Computed values

crystal & symmetry & system & method & remark & strain normal to the (001) plane [%] \\
\hline
W$_3$MoGe$_3$Si$_5$ & P4mm & under biaxial strain of +1.2% in the (001) plane & PBEsol & - & -0.495 \\
RhNiAl$_2$ & P4/mmm & under biaxial strain of -3.6% in the (001) plane & PBEsol & - & 5.719 \\
CuBS$_2$ & I$\bar{4}$2d & under biaxial strain of +2.4% in the (001) plane & PBEsol & - & -2.657 \\
Co$_4$Hf$_4$Ge$_7$ & I4/mmm & under biaxial strain of -0.5% in the (001) plane & PBE & - & 0.269 \\
perovskite SrTaNO2 & I4/mcm & -2.4% biaxial strain in the (001) plane & PBEsol & - & 1.207 \\
beta-elemental tin & I4$_1$/amd & under biaxial strain of +1.5% in the (001) plane & PBE & - & -1.065 \\
tetragonal BaFe2As2 & I4/mmm & -1.5% biaxial strain in the (001) plane & PBE & doubtful & 2.000 \\
anti-Ruddlesden-Popper Sr$_4$P$_2$O & - & under biaxial strain of +1.5% in the (001) plane & PBE & - & -0.755 \\
tetragonal lanthanum oxide chloride & - & under biaxial strain of +3% in the (001) plane & PBE & - & -3.458 \\
rutile (titania) & - & under biaxial strain of -1% in the (001) plane & PBEsol & - & 0.683 \\
KLaSn$_2$O$_6$ & P4/mmm & under biaxial strain of +2% in the (001) plane & r²SCAN & - & -1.134 \\
Ba$_2$Ti$_2$Fe$_2$As$_4$O & I4/mmm & under biaxial strain of +1.2% in the (001) plane & PBE & doubtful & -1.282 \\
CoNiSi4 & P4/mmm & +3% biaxial strain in the (001) plane & PBEsol & - & -3.004 \\
NiGaZn$_2$ & P4/mmm & under biaxial strain of +0.5% in the (001) plane & PBE & - & -0.590 \\
YSc2N3 & I4/mmm & +0.8% biaxial strain in the (001) plane & r²SCAN & - & -0.395 \\
Cs$_2$HgF$_4$ & I4/mmm & under biaxial strain of -3% in the (001) plane & LDA & - & 2.765 \\
chalcopyrite silver gallium diselenide & - & under biaxial strain of +3% in the (001) plane & PBEsol & - & -4.558 \\
Pb2HfTaO6 & P4/mmm & -0.5% biaxial strain in the (001) plane & PBEsol & - & 0.296 \\
PbSnSeTe & P4/mmm & under biaxial strain of -1.5% in the (001) plane & PBE & - & 0.206 \\
Sr$_2$HfTiO$_6$ & P4/mmm & under biaxial strain of -1% in the (001) plane & PBEsol & - & 0.505 \\
tetragonal Ruddlesden-Popper Sr$_3$Hf$_2$O$_7$ & - & under biaxial strain of +1.6% in the (001) plane & r²SCAN & - & -0.863 \\
lead zirconate titanate 50/50 & P4mm & under biaxial strain of +0.8% in the (001) plane & PBEsol & - & -1.176 \\
kesterite copper zinc tin selenide & - & under biaxial strain of +0.75% in the (001) plane & PBEsol & - & -0.963 \\
tungsten triselenide & P4/ncc & under biaxial strain of -0.5% in the (001) plane & r2SCAN+D3(BJ) & - & 0.567 \\